DFT results

single-atom I adsorbate on the mixed Co+Si termination of CoSi₂(110)
functional: detailed balance with unit sticking on RPBE//rev-vdW-DF2
remark: the same calculation in rev-vdW-DF2 missed its lab check on binding energies
desorption rate constant at 200 °C, log10(k/s⁻¹): -7.5
desorption rate constant at 300 °C, log10(k/s⁻¹): -3.7
desorption rate constant at 400 °C, log10(k/s⁻¹): -1.1

baddeleyite-type hafnium oxide, H at an interstitial site complexed with Sn on the Hf site (Hᵢ–Sn(Hf)), net spin 0 μB at charge -1 and 1 μB at charge -2, in a metastable form at charge -1
functional: HSE
remark: one charge is never the lowest (negative U); the pair isn't bound at some charges; such values missed their lab check
reorganisation energy λ for q = -1, starting at the q = -2 equilibrium geometry: 1.40 eV
Huang-Rhys parameter for charge state -1, from the relaxed geometry of charge state -2: 29
effective phonon frequency ħΩ for charge state -1 in the -1/-2 configuration coordinate diagram: 44 meV
effective phonon frequency ħΩ for charge state -2 in the -1/-2 configuration coordinate diagram: 35 meV

CoF₂(110) slab, reaction Co(acac)2* → Co vacancy + Co(acac)2(g) at a top Co atom (originally bonded to 5 F), 1.25 nm² cell
functional: rev-vdW-DF2//r2SCAN+rVV10
remark: not checked against measurements; another spin state is close in energy; crowded by its periodic images; its electronic state is in doubt
E_des of the etch product: 2.02 eV

reaction Rh(acac)(cod)(g) + 67/4 O2(g) → Rh(s) + 13 CO2(g) + 19/2 H2O(g), acac: acetylacetonate, cod: 1,5-cyclooctadiene
functional: rev-vdW-DF2
remark: this method missed its lab check, putting depositions too far uphill
E_elec(products) − E_elec(reactants): -69.01 eV
ΔrG at 200 °C, pi = 1 bar for every gas: -71.84 eV
ΔrG at 300 °C, pi = 1 bar for every gas: -72.49 eV
ΔrG at 400 °C, pi = 1 bar for every gas: -73.14 eV

N vacancy close to the Al₀.₂₅Ga₀.₇₅N(0001)/Al₂O₃ interface, 6.1 Å into the Al0.25Ga0.75N from interface 2, the N face, (000-1), of Al0.25Ga0.75N against Al2O3, at a site bonded to 1 Al + 3 Ga
functional: HISS
remark: one site in one model; the same calculation in HSE06 missed its lab check
+3/+1 CTL relative to the Al₀.₂₅Ga₀.₇₅N VBM: 1.13 eV
+1/0 CTL relative to the Al₀.₂₅Ga₀.₇₅N VBM: 3.80 eV
0/-1 CTL relative to the Al₀.₂₅Ga₀.₇₅N VBM: 4.01 eV

aqueous-phase oxidation of SiH(OH)₂-SiH₃ (a model cluster for silicon) by ClO⁻ at the Si-Si bond, 3 further explicit waters, etchant at 1 mol/L, multistep oxidation
functional: PBE0-D3(BJ)/SMD//B3LYP-D4
remark: this method missed its lab check; the change with temperature is unreliable; only the oxidant's O transfer was searched, and its Cl transfer may be much faster
log₁₀(k_TST/s⁻¹) per bond (80 °C, [etchant] = 1 M): 6.0

non-crystalline In–Ga–Zn oxide with [In]:[Ga]:[Zn] = 1:3:2, In atom (neighbours O at 2.09, 2.09, 2.15, 2.20 and 2.24 Å; nearest metal In at 3.26 Å; 4.94 Å from the defect) at an O vacancy holding one H (charge 0; as H on metal; the missing O was bonded to 1 In and 2 Ga; nearest metals Ga at 1.8 Å, Ga at 2.0 Å, In at 2.4 Å, Zn at 3.3 Å and In at 3.6 Å)
functional: r²SCAN
remark: a learned potential made the glass; this form is never the stable one in HSE06
spin-up minus spin-down s-electron count in the atomic PAW sphere: 0.004 electrons
p spin population ρp inside the atom's PAW sphere: 0.000 electrons
spin-up minus spin-down d occupation in the atom's PAW sphere: 0.001 electrons

substrate-free ZrO₂ film 8 cation layers thick, cut parallel to the (101) plane of the monoclinic P21/c crystal, with 3 H2O taken up on each face per 42 Å² cell
functional: r2SCAN+rVV10
remark: not checked against measurements
surface stress component parallel to the 5.23 Å lattice vector (positive = tensile): 1.32 N/m
surface stress component perpendicular to the 5.23 Å axis (positive in tension): -0.91 N/m
surface shear stress magnitude along the 5.23 Å cell vector: 0.02 N/m